Calculated properties

alpha-alumina (R-3c), carbon–calcium defect pair (C(O)–Ca(Al)), charge -1, spin 1, about C1 symmetry, nucleus: O with 4 Al at 1.85 to 2.01 Å, 2.63 Å from the atom with the most spin / PBEsol on HSE06 geometries / a_iso(¹⁷O) -11.3 MHz / uniaxial hyperfine constant b of the oxygen-17 nucleus (A∥ = a + 2b) -4.56 MHz / eQV_zz/h at the ¹⁷O nucleus 2.38 MHz / spin density integrated over the atom's Voronoi cell 0.057 electrons
gaseous InCl2(NHtBu), name: (tert-butylamido)dichloroindium / binary-encounter-Bethe (BEB) theory on Hartree-Fock orbitals with an ωB97M-V threshold (remark: this method missed its lab check) / peak electron-impact total ionization cross section (TICS) 21.9 Å²
aqueous-phase scission of the Si-O linkage by F⁻ in the Si(CH3)(OH)2-OSiH3 cluster representing a low-κ organosilicate dielectric, 4 additional explicit water molecules, 1 M etchant, associative mechanism / LC-ωPBE-D3(BJ)/SMD//B3LYP-D4 (remark: this method missed its lab check) / maximum Gibbs energy rise from the reactants or any minimum to a later transition state at 25 °C 70.8 kJ/mol / log10 of the pseudo-first-order Eyring rate constant per bond in s⁻¹ at 25 °C and 1 mol/L etchant 0.4
gas-phase reaction Ti(SiH3)(OMe)3 → Ti(OMe)3 + SiH3 / ωB97M-V//PBE0-D3(BJ) (remark: not checked against measurements) / Gibbs free energy of reaction at 500 K and 1 bar 106 kJ/mol / Gibbs free energy of reaction at 700 K and 1 bar 70 kJ/mol
WC (P-6m2), WC-type structure, under a constant hydrostatic pressure of 4 GPa, in tension along [0001], other stresses relaxed, stress and strain counted from the hydrostatic state / r2SCAN (remark: past the first instability in r2SCAN) / volume strain εV in tension at ε = 15% 10.0 % / volume strain εV in tension at ε = 17.5% 11.8 % / volume strain εV in tension at ε = 20% 13.4 % / volume strain εV in tension at ε = 22.5% 14.7 % / volume strain εV in tension at ε = 25% 16.0 % / volume strain εV in tension at ε = 27.5% 17.3 %
reaction Ru(CH3NC(CH3)NCH2)(Me-amd)(CO)2* → Ru(Me-amd)(CO)2* + CH3NC(CH3)NCH2* on Al/Ru-terminated RuAl(110), Me-amd: N,N'-dimethylacetamidinate / optB88-vdW//rev-vdW-DF2 (remark: this method puts whole depositions too far uphill) / surface reaction energy ΔE, each adsorbate in its own cell -0.39 eV
4H-silicon carbide, gallium–silicon defect pair (Ga(Si)–Si(C)), 4H polytype, charge 0, spin 1/2, on the hexagonal site of Si and the quasi-cubic site of C, about Cs symmetry, nucleus: Si with 3 Si at 2.15 to 2.16 Å and 1 Ga at 2.29 Å, part of the defect and with the most spin / r2SCAN on HSE06 geometries (remark: the isotropic part lacks core polarization) / Fermi-contact hyperfine coupling a for silicon-29 -58.0 MHz / axial spin-dipolar term b of the ²⁹Si A-tensor (A∥ = a_iso + 2b) -53.8 MHz
antiferrodistortive strontium titanate, molybdenum replacing titanium, μ_tot(q = +2) = 0 μB, μ_tot(q = +1) = 1 μB / HISS + one-dimensional multiphonon theory with HSE06 coupling (remark: the carrier changes its orbital on the way; depends on the cell's size; may include a distortion of the host itself; depends on where the coupling is taken; such values missed their lab check badly, and real capture can be far faster) / direct multiphonon hole capture cross-section at 300 K, charge state +1 4.3e-22 cm²
interstitial H in amorphous In-Sn oxide (In:Sn = 5:1), charge -1, with H bonded to In at 1.84 Å, In at 1.84 Å, and 2.45 Å from the nearest O / r2SCAN (remark: a learned potential made the glass; this method's wavenumbers just missed their lab check) / highest harmonic vibrational frequency of H 1758 cm⁻¹ / Bader charge on H -0.42 e
reaction Hf(NH2)CpCl3* → HfCp(NH)Cl3* + H* on Hf/N-terminated HfN(100) / RPBE//rev-vdW-DF2 (remark: this method puts whole depositions too far uphill) / surface reaction energy ΔE, each adsorbate in its own cell -0.85 eV
transition state of the gas-phase protolysis Ir(CH2CHCHCH2)Cp + CH3OH → Ir(CH2CHCHCH2)(CH3O) + CpH, reaction path with 2S+1 = 1 / ωB97X-D3(BJ) / length of the forming H–C bond 1.39 Å / Mayer's bond order for the nascent hydrogen-carbon bond 0.50
amorphous ternary oxide containing indium and gallium in a mole ratio of 1 to 1, In atom (neighbours O at 2.04, 2.12, 2.22 and 2.24 Å; H at 1.81 Å; nearest metal In at 3.24 Å; 1.81 Å from the defect) at interstitial H (charge -1; as H on metal; nearest metals In at 1.8 Å, In at 2.2 Å, In at 2.5 Å, Ga at 3.0 Å and Ga at 3.2 Å) / HSE06 ΔSCF on r2SCAN geometries (remark: not checked against measurements; a learned potential made the glass; usually not the lowest form at this charge; without the cell's charged background, about 0.2 eV higher per unit of positive charge) / In 3d XPS binding energy shift vs. the mean over In atoms in the defect-free film -0.39 eV
interstitial Cl in amorphous In-Ga-Zn oxide (In:Ga:Zn = 2:2:1), mean over sites / DD-PBE0 (remark: a learned potential made the glass; not checked against measurements; a lower hop is often missed; one hop doesn't show how mobile it is) / minimum single-hop activation energy for Cl migration, q = -1 1.42 eV
non-crystalline In–Ga–Zn oxide with [In]:[Ga]:[Zn] = 2:1:3, Zn atom (bonded to 4 O; 2.18 Å from the defect) at an O vacancy (charge +2; the missing O was bonded to 1 In, 1 Ga and 2 Zn; nearest metals Zn at 2.2 Å, Ga at 2.3 Å, Zn at 2.4 Å, In at 2.6 Å and Zn at 3.4 Å) / r2SCAN (remark: such values missed their lab check; a learned potential made the glass) / C_Q (e²qQ/h) of ⁶⁷Zn 21.7 MHz / EFG asymmetry parameter η 0.80
outward hopping of F atoms at the Al-terminated (001) facet of θ-CuAl2, absorbed F (up to 2.15 Å deep) to adsorbed, each in its lowest-energy site, 1.4 atoms/nm² / r2SCAN+rVV10 on rescaled rev-vdW-DF2 geometries (remark: not checked against measurements) / overall barrier height excluding zero-point energy 0.88 eV
bilayer of GaSe-type Ga2SSe (Se-Ga-Ga-S from the bottom) on SnS2 in AbC BaaB stacking, stacking listed bottom to top, anions in uppercase, layers strained to a common in-plane lattice constant / HSE06 on r2SCAN+rVV10 geometries (remark: not checked against measurements) / valence band edge vs. the vacuum level above the top surface (at 0.24 of the way along Γ→K) -6.596 eV / VBM weight on layer 1 from the bottom 6 % / VBM weight on layer 2 from the bottom 94 % / EC(M) − E_vac,top -5.193 eV / proportion of the conduction-band-edge state localised in layer 1 from the bottom 99 % / proportion of the conduction-band-edge state localised in layer 2 from the bottom 1 %